Calculated properties

* Mg2ScPaS6 (R3): r2SCAN meta-GGA mean Bader basin volume (Mg) 5.9 Å³, mean Bader basin volume (Sc) 10.3 Å³, mean Bader basin volume (Pa) 18.6 Å³, mean Bader basin volume (S) 29.9 Å³
* cubic Nb6InBi (No. 200): r2SCAN meta-GGA mean Bader basin volume (Nb) 17.8 Å³, mean Bader basin volume (In) 20.7 Å³, mean Bader basin volume (Bi) 24.1 Å³
* rhombohedral ReCl6 (No. 148): r2SCAN+rVV10 mean Bader basin volume (Re) 11.7 Å³, mean Bader basin volume (Cl) 25.7 Å³
* orthorhombic Sr3Pd4Si4 (No. 71): r2SCAN meta-GGA mean Bader basin volume (Sr) 18.3 Å³, mean Bader basin volume (Pd) 23.7 Å³, mean Bader basin volume (Si) 20.2 Å³